Relaxed structures from a DFT study of an O vacancy holding one H in amorphous In-Sn-Zn oxide (In:Sn:Zn = 1:1:1)

They can include metastable forms and reference structures, such as a clean host or a free molecule. Learned potentials proposed many of the starting structures, and made any amorphous part.

A periodic cell (HIn20O89Sn20Zn20, charge +1), relaxed in HSE06:
150
Lattice="12.3231 0 0 0 12.3231 0 0 0 12.3231" pbc="T T T"
O 0.761 10.649 0.028
Zn 7.141 8.509 0.143
O 10.432 10.882 0.094
O 1.15 6.586 0.244
Zn 8.645 11.729 0.239
Zn 2.727 10.894 0.297
In 5.46 5.231 0.55
O 2.661 8.891 0.727
Zn 10.468 1.922 0.754
O 5.316 3.132 0.766
O 7.633 4.826 0.796
O 2.201 1.488 0.962
O 5.701 7.368 1.003
In 7.319 2.678 1.101
O 11.931 0.405 1.246
O 10.533 5.811 1.212
O 8.826 1.177 1.402
In 4.287 1.27 1.371
O 8.666 8.337 1.386
O 11.789 8.667 1.361
O 6.268 0.646 1.535
O 2.608 4.723 1.455
Sn 11.776 10.728 1.635
In 5.707 10.712 1.901
O 7.857 10.984 1.935
O 3.73 11.383 1.853
O 11.517 2.966 1.994
In 8.722 6.319 1.965
Sn 0.752 1.734 2.271
In 2.111 6.568 2.319
Zn 11.364 4.803 2.597
O 5.004 5.263 2.68
Sn 7.638 0.406 3.001
Sn 5.439 7.346 3.048
O 3.463 7.997 3.055
Zn 8.607 9.481 3.076
O 0.808 10.178 3.145
Zn 2.79 9.937 3.165
O 10.55 10.366 3.171
O 7.425 2.8 3.307
O 6.066 9.218 3.337
O 4.113 1.851 3.361
In 3.382 3.895 3.376
O 0.162 6.362 3.354
In 11.524 8.251 3.432
O 7.301 6.305 3.471
O 1.44 3.048 3.632
O 9.69 4.73 3.796
O 9.67 7.465 3.866
O 0.557 0.606 3.995
O 6.067 11.921 4.054
In 6.341 4.46 4.154
O 2.551 5.657 4.217
O 9.048 0.684 4.306
In 9.366 2.783 4.392
In 11.908 11.181 4.626
O 3.175 11.268 4.659
Sn 4.436 0.543 4.85
O 8.303 10.131 4.901
Zn 0.753 5.456 4.983
O 5.232 6.87 4.979
O 4.552 3.958 5.202
Sn 9.12 6.077 5.2
Zn 6.416 10.109 5.246
O 11.132 2.33 5.345
Sn 0.828 2.128 5.363
O 11.586 9.03 5.444
O 2.371 8.823 5.636
In 3.272 6.899 5.732
O 2.85 1.595 5.916
O 7.346 5.213 5.935
O 5.595 1.607 6.247
O 0.78 3.992 6.152
O 10.695 11.514 6.246
O 8.546 2.55 6.323
In 9.648 9.558 6.282
In 8.956 0.48 6.405
O 8.552 7.638 6.488
Zn 0.671 8.298 6.538
Sn 3.215 10.405 6.482
O 4.923 11.448 6.513
O 10.294 5.394 6.647
O 1.391 6.44 6.728
Sn 6.246 6.946 6.698
O 5.954 8.92 6.78
Sn 4.137 2.946 6.905
O 0.39 1.26 7.151
Zn 10.975 2.432 7.274
H 8.945 7.374 7.391
O 4.393 6.603 7.458
O 7.635 11.665 7.504
In 7.249 3.555 7.577
O 1.981 11.515 7.684
Sn 5.837 0.326 7.934
O 2.425 3.219 8.028
O 5.297 4.038 8.043
Sn 1.093 4.771 8.01
Zn 11.204 11.702 8.145
Sn 2.041 1.173 8.233
O 3.341 9.425 8.226
O 10.024 0.997 8.274
O 4.05 1.252 8.42
O 0.515 8.85 8.372
O 9.864 10.033 8.377
O 6.883 6.308 8.47
O 11.672 3.66 8.603
Zn 5.217 9.241 8.602
Sn 10.291 5.326 8.663
O 6.938 1.761 8.819
O 9.545 7.247 8.807
O 8.644 4.074 8.999
O 12.151 6.116 8.982
Zn 1.479 7.277 9.167
Zn 11.033 8.57 9.22
Sn 1.813 10.232 9.33
Sn 8.01 10.559 9.314
O 5.862 11.099 9.314
O 2.421 5.595 9.445
In 4.755 5.761 9.376
Sn 7.652 7.798 9.613
O 12.294 11.104 9.608
In 8.807 1.61 9.883
O 5.339 7.9 10.048
O 1.157 1.306 10.061
Zn 12.12 2.822 10.349
O 2.037 8.556 10.523
O 8.402 12.021 10.622
O 6.014 4.55 10.736
O 10.055 5.073 10.697
O 2.937 11.206 10.691
Zn 5.133 2.785 11.01
O 3.253 3.343 11.005
Sn 8.061 4.728 10.999
Zn 4.927 11.474 10.972
O 11.444 8.066 11.136
O 8.364 9.285 11.062
O 10.797 1.601 11.157
O 7.767 6.695 11.233
Zn 2.625 1.532 11.301
In 11.886 12.15 11.296
O 8.17 2.78 11.472
O 0.458 4.246 11.452
O 4.531 0.948 11.564
O 3.934 6.1 11.627
Sn 2.314 4.891 11.73
In 11.536 5.922 11.777
In 4.224 8.225 11.818
Sn 0.868 8.559 12.171
O 5.523 9.955 12.238
Zn 9.946 8.903 12.252
